DFT results

crystal; space group; method; Drude plasma frequency [eV]; rms electron group velocity at EF [×10⁵ m/s]; ρλ [×10⁻¹⁶ Ω m²]; ωp,min [eV]; maximum plasma frequency [eV]; electrical resistivity times electron mean free path (ρ·λ) for transport along the best axis [×10⁻¹⁶ Ω m²]
NaNp2F8; P-1; r2SCAN+U; 0.46; 0.37; 93.1; 0.20; 0.65; 48.6